## orthorhombic GaInNa<sub>2</sub>Se<sub>4</sub> (Amm2)
HSE06 results
remark: doubtful
direction-averaged hole mass m<sub>h</sub> (harmonic mean): 1.450 m_0

## monoclinic SnTi<sub>2</sub>Ca<sub>2</sub>O<sub>8</sub> (C2/m), -3% uniaxial deformation along [001]
rigid-ion Morse (force field) results
energy difference ΔE with respect to the unstrained lattice: 7.821 meV/atom
applied uniaxial stress (σ > 0 for tension): -6.298 GPa